First-principles data

formula  symmetry  theory  remark  E$_{f}$ [eV/atom]  measured
Rh5 W3  Amm2, #38  GGA-PBEsol  -  -0.23  -
Ag1 Cu2 Lu3 O6  C2/m, #12  r²SCAN+rVV10  -  -2.56  -
Ag1 Cs1 Se1  P6$_{3}$/mmc, #194  HSE  -  -0.80  -
As1 Ga4 P2 Sb1  P$\bar{4}$m2, #115  r²SCAN  -  -0.38  -
Rb1 Rh1 Te2  R3m, #160  PET-MAD-S 1.6+D3(BJ) (machine-learned potential)  -  -0.74  -
As1 Mg2 P1 Se6  R3, #146  DFT-LDA  -  -0.53  -
Ca2 La1 O6 Ru1  P$\bar{1}$, #2  SevenNet-l3i5+D3(BJ) (machine-learned potential)  not the ground state; doubtful  -2.43  -
Ba2 Cu2 In1  Immm, #71  GGA-PBEsol  -  -0.14  -
Al3 Rh4 Ti1  P4/mmm, #123  DFT-LDA  -  -1.06  -
Nb1 W3  Immm, #71  mBEEF  -  -0.07  -
Mo2 Ta1 V1 W4  P$\bar{4}$m2, #115  r²SCAN  -  -0.10  -
FeAl (iron monoaluminide)  Cmcm, #63  r²SCAN  -  -0.09  FeAl (Pm-3m): formation enthalpy -51.1 kJ/mol (298 K)
Rb2Cu2OSe  Amm2  r²SCAN  -  -0.87  -
Ge2 In2 Te7  Fd$\bar{3}$m, #227  GGA-PBEsol  -  0.14  -
Al2 Cu1 Ir1  P4/mmm, #123  GAM  -  -0.53  -
zircon-type calcium chromate  -  DFT-LDA  -  -2.70  formation enthalpy -1379.1 kJ/mol, or -2.3822 eV/atom (single crystal, 298 K)